When PbGeCTe [P3m1, trigonal] (lattice fixed to that of PbGeCSe) is calculated with rev-vdW-DF2, the D(E) averaged from about 0.2 eV below to about 0.2 eV above E$_F$ is 0.233 states/eV per atom and the mean Fermi velocity ⟨v$_F$⟩ is 12.22 10⁵ m/s.